First-principles data

crystal  space group  case  theory  remark  result
AgMgBeAlTe4  Pc  -  HSE  -  calculated least direct gap 2.77 eV
MnInO3  P63cm  -  HSE  -  calculated band gap 2.49 eV
Ti12O23(O2)  Cm  gap: HSE06, wavelength: 589, thickness: 500  r²SCAN with independent particles and HSE06's gap, at 589 nm  -  refractive index at 589 nm, if that lies below the direct gap 2.30; birefringence at 589 nm, if that lies below the direct gap 0.080
B4ON3F  #62  -  HSE  -  calculated least direct gap 6.35 eV
Al2CO(211) surface  #122  -  r²SCAN  -  surface energy 2.16 J/m2
LaNbO4(100) surface  #14  -  r²SCAN  -  surface energy 0.88 J/m2
tetragonal Sr2CoMoO6  -  -  r²SCAN  the magnetic order is undecided  net moment 0.00 μB/atom
Ba4CaLaFe6O16  #123  -  r²SCAN+U  -  largest atomic moment 3.88 μB; magnetisation 0.29 T; lead of parallel spins over the best other order -154 meV per magnetic atom